Simulation summary

With r2SCAN, we obtain for InGaZnO4 (R3m) with Br on 6.25% of the O sites (3.1×10²¹ cm⁻³) (crystal with Ga and Zn in separate layers, periodic array of neutral dopants, site beside 1 Ga and 3 Zn, at the undoped r2SCAN lattice, site symmetry 3m, no spin-orbit coupling) (remark: not checked against measurements; the structure may be peculiar to so small a cell) an ε_F − ε_c for the undoped host with a jellium background at matched electron concentration of 1.997 eV. With TASK on r2SCAN geometries, we obtain for AlSb (F-43m) at 6.25% S occupancy of the Sb site (1.1×10²¹ S atoms per cm³) (periodically arranged neutral impurities, cell dimensions from r2SCAN+rVV10 for the undoped crystal, no spin-orbit interaction) (remark: not checked against measurements; dopant states pin the Fermi level, so the carrier count is an estimate) a Fermi energy referenced to the CBM (RBA, dopant-free host, same electron density) of 0.269 eV and a DOS(E_F) of the pristine host under equivalent rigid-band electron doping of 5.7e+21 per eV per cm³. With TASK on r2SCAN geometries, we obtain for InAlP2 (P-4m2) with Se replacing 6.25% of the P atoms, i.e. 1.4×10²¹ Se atoms per cm³ (chemically ordered alloy, periodic neutral impurities, r2SCAN lattice of the undoped host, spin-orbit coupling neglected) (remark: not checked against measurements; the sampled k-points may miss some valleys) an ε_F − ε_c for the undoped host with a jellium background at matched electron concentration of 0.306 eV. With TASK on r2SCAN geometries, we obtain for wz-CdS (P6_3mc) with Ga substituting on 6.25% of the Cd sites, 1.2×10²¹ cm⁻³ (periodically arranged neutral impurities, cell dimensions from r2SCAN+rVV10 for the undoped crystal, no spin-orbit interaction) (remark: not checked against measurements) an ε_F − ε_c for the undoped host with a jellium background at matched electron concentration of 1.228 eV.